Calculated properties

Task: estimate the HSE06 result for a neutral Ir vacancy in Ir2HgO6 [P-31m] (27-atom cell) (remark: doubtful).
Answer: net spin moment of the cell 1.045 μB and largest spin moment on one atom 1.116 μB

Task: estimate the mBJ result for In substituting for Sr (In_{Sr}) in rock-salt strontia (1 out of 16) (remark: doubtful).
Answer: net spin moment of the cell 1 μB and largest spin moment on one atom 0.449 μB

Task: estimate the r2SCAN result for Li substituting for Si (Li_{Si}) in andalusite (Al₂SiO₅) (1 out of 4).
Answer: net spin moment of the cell 3 μB and largest spin moment on one atom 0.620 μB

Task: estimate the MS-PBEl result for Lu substituting for Bi (Lu_{Bi}) in rhombohedral BFO (1 out of 8).
Answer: net spin moment of the cell 0.001 μB and largest spin moment on one atom 3.924 μB